InAlN2 (I-42d), (1 1 0) facet, film thickness 9.9 Å; DFT (LDA); mean NN distance: 1.906 angstrom; separation of the film's two opposite outermost atomic planes: 8.553 angstrom; shortest interatomic distance: 1.786 angstrom